Calculated properties

According to r2SCAN, Y$_{3}$Rh$_{2}$In$_{4}$ (P$\bar{6}$) has a nearest-neighbour Rh–In distance of 2.76 angstrom, a nearest-neighbour Y–Rh distance of 2.91 angstrom and a first-neighbor distance r(In–In) of 2.97 angstrom.
According to r2SCAN+U, TlNpNbO$_{6}$ (P$\bar{3}$1c) has a nearest-neighbour Nb–O distance of 2.00 angstrom, a nearest-neighbour Np–O distance of 2.07 angstrom and a nearest-neighbour Tl–O distance of 2.86 angstrom.
According to r2SCAN, Sc$_{3}$Ag$_{4}$Al$_{2}$ (C2/m) has a nearest-neighbour Ag–Al distance of 2.58 angstrom and a nearest-neighbour Sc–Ag distance of 3.00 angstrom.
At the r2SCAN level, aragonite calcium carbonate (Pnma) shows a nearest-neighbour C–O distance of 1.28 angstrom and a nearest-neighbour Ca–O distance of 2.40 angstrom.